Computed values

| Compound | Case | Method | Remark | Result |
|---|---|---|---|---|
| the aqueous cleavage of the Ta-O bond of TaO(OH)2-OTaO(OH)2 (a cluster model of Ta2O5) by HF2⁻ with NH4⁺ | 3 further explicit waters, etchant at 1 mol/L, its parts already together, a path on which the metal first binds the new group | ωB97M-V/SMD//B3LYP-D4 | this method missed its lab check; no saddle was found, so a constrained structure stands in for it; includes the metal's uptake of water; the metal may hold too few waters; forms with a further bridge, which can be much lower, were left out | ΔE_elec of TS4 (Ta–O cleavage) vs. separated reactants -175.4 kJ/mol |
| NH3 attack on a SiF3-OSiH3 cluster representing SiO2 with Si–O bond rupture in aqueous medium | 3 additional explicit water molecules, 1 M etchant, associative mechanism | ωB97M-V/SMD//B3LYP-D4 | this method missed its lab check | ΔE_elec of TS4 (Si–O cleavage) vs. separated reactants -57.7 kJ/mol; E_el(product complex) − E_el(separated reactants) -79.1 kJ/mol |
| H3O⁺-promoted acid hydrolysis of the Si–O bond of the SiF3–OB(OH)2 cluster in water (model of borosilicate glass) | 3 additional explicit water molecules, 1 M etchant, associative mechanism | ωB97M-V/SMD//B3LYP-D4 | this method missed its lab check; probably too high, as the hydronium must stay beside the bond | electronic energy of the fourth transition state relative to the separated reactants (Si-O breaks and H transfer) -10.6 kJ/mol; E_el(product complex) − E_el(separated reactants) -32.6 kJ/mol |
| H3PO4-assisted Si-N hydrolysis step in aqueous etching of SiCN (modeled by the Si(NH2)3-N(CH3)SiH3 cluster) | 3 additional explicit water molecules, 1 M etchant, associative mechanism | ωB97M-V/SMD//B3LYP-D4 | this method missed its lab check | electronic energy of the fourth transition state relative to the separated reactants (Si-O forms) -108.3 kJ/mol; electronic energy of the fourth intermediate (an adduct) with respect to the isolated reactants -142.5 kJ/mol; electronic energy of the fifth transition state relative to the separated reactants (2 H transfers) -138.6 kJ/mol; E_el(INT5, adduct) − E_el(separated reactants) -189.2 kJ/mol; electronic energy of the sixth transition state relative to the separated reactants (Si-O breaks) -107.7 kJ/mol; electronic energy of the sixth intermediate relative to the separated reactants (adduct) -136.3 kJ/mol |
| Si nitride Si-N bond cleavage by HF2⁻ (SiF3-NH2 cluster, aqueous phase) | 3 additional explicit water molecules, 1 M etchant, associative mechanism | ωB97M-V/SMD//B3LYP-D4 | this method missed its lab check | electronic energy of the fourth transition state relative to the separated reactants (Si-N breaks and H transfer) -93.4 kJ/mol; E_el(product complex) − E_el(separated reactants) -181.9 kJ/mol |